Relaxed structures from a DFT study of a free-standing 1.1 nm thick (110) film of Co (Fm-3m); 9 atomic layers

They can include metastable forms, forms that only their symmetry keeps from distorting, and reference structures, such as a clean host or a free molecule. Many lattices were held, and may come from another functional.

A film (9 Co atoms, net moment 14.9 μB), relaxed in PBEsol:
9
Lattice="2.4482 0 0 0 3.4623 0 0 0 24.8" pbc="T T F"
Co 0 0 7.615
Co 1.224 1.731 8.678
Co 0 0 9.949
Co 1.224 1.731 11.168
Co 0 0 12.4
Co 1.224 1.731 13.632
Co 0 0 14.851
Co 1.224 1.731 16.122
Co 0 0 17.185
